LDA gives AlGaSb2 (P-4m2, no. 115) an enthalpy of mixing ΔH_mix from the F-43m end members GaSb and AlSb of 3.572 meV/atom.